{"compound": "the reaction SiH2Br* → SiHBr* + H* on Mo(110)", "method": "rev-vdW-DF2", "remark": "this method missed its lab check", "energy barrier for the surface reaction from the adsorbed initial state [eV]": 0.11}
{"compound": "reaction Cu(cod)* → Cu(cyclo[CH2CH2CHCHCH2CHCHCH])* + H* on Cu(111)", "system": "cod: 1,5-cyclooctadiene", "method": "r²SCAN+rVV10//rev-vdW-DF2", "remark": "the same calculation in rev-vdW-DF2 missed its lab check; the barrier may be too low, as DFT didn't follow the whole path", "energy barrier for the surface reaction from the adsorbed initial state [eV]": 1.34}
{"compound": "surface reaction CCHCH2CHCCH2CH2CHO_ads → CCHCH2CCCH2CH2CHO_ads + H_ads on single-crystal Ru(0001)", "method": "RPBE//rev-vdW-DF2", "energy barrier for the surface reaction from the adsorbed initial state [eV]": 0.04}
{"compound": "MoO(HCl)NCl2* → MoONCl2* + HCl* on the Mo/N-terminated β-Mo2N(001) surface", "method": "RPBE//rev-vdW-DF2", "remark": "the surface itself rearranges; only an estimate, as no saddle converged", "energy barrier for the surface reaction from the adsorbed initial state [eV]": 2.83}
{"compound": "the reaction Mo((CH3)3CN)* → Mo(CH3C(CH2)(CH3)N)* + H* on Mo/Si-terminated tetragonal MoSi2(110)", "method": "optB88-vdW//rev-vdW-DF2", "remark": "the same calculation in rev-vdW-DF2 missed its lab check; the barrier may be too low, as DFT didn't follow the whole path", "energy barrier for the surface reaction from the adsorbed initial state [eV]": 1.31}
{"compound": "Ir(CH2CHCH2)(CO)* → Ir(CO)* + CH2CHCH2* on Ir(111)", "method": "optB88-vdW//rev-vdW-DF2", "remark": "the same calculation in rev-vdW-DF2 missed its lab check", "energy barrier for the surface reaction from the adsorbed initial state [eV]": 0.63}
{"compound": "dissociation of adsorbed CHOH into adsorbed HCO and an adsorbed H atom on Al-terminated γ-TiAl(110)", "method": "rev-vdW-DF2", "remark": "this method missed its lab check", "energy barrier for the surface reaction from the adsorbed initial state [eV]": 0.38}
{"compound": "surface decomposition of SiF3I* to SiF3* + I* on the Si termination of TaSi2(10-12)", "method": "rev-vdW-DF2", "remark": "this method missed its lab check", "energy barrier for the surface reaction from the adsorbed initial state [eV]": 0.23, "E_a,app (from the gas-phase reactant) [eV]": -0.12}
{"compound": "the reaction BBB* → B2* + B* on Rh(211)", "method": "rev-vdW-DF2", "remark": "this method missed its lab check; the surface itself rearranges; the saddle has no imaginary mode on a rigid slab", "energy barrier for the surface reaction from the adsorbed initial state [eV]": 0.24}
{"compound": "fragmentation of adsorbed Al(CH3)Br into AlBr and CH3 adspecies on Al-terminated Al3Ta(110)", "method": "optB88-vdW//rev-vdW-DF2", "remark": "the same calculation in rev-vdW-DF2 missed its lab check; the saddle has no imaginary mode on a rigid slab", "energy barrier for the surface reaction from the adsorbed initial state [eV]": 0.72}
{"compound": "surface decomposition of AlHBr2* to AlHBr* + Br* on the Al termination of Al3Ti(110)", "method": "rev-vdW-DF2", "remark": "this method missed its lab check; the top lies below the separated reactants or products", "energy barrier for the surface reaction from the adsorbed initial state [eV]": 0.27, "E_a,app (from the gas-phase reactant) [eV]": -1.85}